bare a-InGaZnO<sub>4</sub> surface, surface O atom (bonded to H and 2 Ga; donating an H bond to O; 0.3 Å below the adsorbate-free surface's top heavy atom) beside reacted H2O2 (split into HO2 (on Zn) and H (on O)), adsorbed at a surface density of 0.86 × 10¹⁴ per cm² by HSE06 ΔSCF on r²SCAN+rVV10 geometries (remark: its lab check passed, but had no case like this; one small patch, and a learned potential made the glass; other products may be lower) => O 1s core-electron binding energy (CEBE) from the adsorbate-free substrate's vacuum level on a scale anchored to one measured line 538.54 eV, ΔE<sub>B</sub>(O 1s) relative to the substrate line 2.49 eV